r²SCAN run on an O vacancy with added H near the interface of orthorhombic Hf0.5Zr0.5O2(100) on amorphous SiO2, 1.9 Å into the amorphous SiO2 from interface 1 (remark: one site in one model; one charge is only metastable; the passivant doesn't stay bonded at the defect; the same calculation in HSE06 missed its lab check) finished: thermodynamic transition level (+1/0) with respect to the valence band maximum of orthorhombic Hf₀.₅Zr₀.₅O₂ = 4.82 eV